DFT results

When Ir on Ti's site in rutile TiO2 (space group P42/mnm) (charge +1, spin 1, about D2h symmetry, nucleus: Ti with 6 O at 1.88 to 2.05 Å, 3.61 Å from the atom with the most spin, mean of 4 alike) is calculated with DD-PBE0 on HSE06 geometries, the net spin on the atom (in its Voronoi cell) is 0.007 electrons. When a defect pair of a Sn-on-Hf substitution and a Sn-on-Hf substitution in monoclinic HfO2 (charge -1, spin 1/2, about C1 symmetry, nucleus: O with 3 Hf at 2.12 to 2.20 Å and 1 Sn at 2.36 Å, 2.36 Å from the atom with the most spin) is calculated with r2SCAN on HSE06 geometries (remark: this charge is never the stable one), the net spin on the atom (in its Voronoi cell) is 0.068 electrons.